Computed values

Task: estimate the BEEF-vdW result for a neutral oxygen interstitial (O_{i}) in triclinic W2CrTeO12 [P1] (32-atom cell).
Answer: net spin moment of the cell 2 μB and largest spin moment on one atom 0.851 μB

Q: What does GAM give for As substituting for S in Be2SSe [P-4m2] (25% As) (remark: doubtful)?
A: The net spin moment of the cell is 0.446 μB and the largest spin moment on one atom is 0.114 μB.

Task: estimate the r²SCAN result for niobium at the titanium position (Nb_{Ti}) in orthorhombic Zr2TiGeO8 [C222] (1 in 4).
Answer: net spin moment of the cell 1 μB and largest spin moment on one atom 0.299 μB

Q: What does Hartree-Fock give for tin at the gallium position (Sn_{Ga}) (site 2 of 8) in trigonal Ga8Se5S3 [P3m1] (1 in 24) (remark: doubtful)?
A: The net spin moment of the cell is 1 μB.